antipolar orthorhombic (Pbca) HfO2 with Cd on 3.12% of the cation sites and compensating vacancies on 1.56% of the O sites, stress-free, one quasi-random Hf31CdO63 cell by r2SCAN+rVV10 => effective coordination number of Cd 5.8, mean bond length of Cd 2.278 Å, effective coordination number of Hf 6.8, mean bond length of Hf 2.130 Å, effective coordination number of O 3.4, mean bond length of O 2.131 Å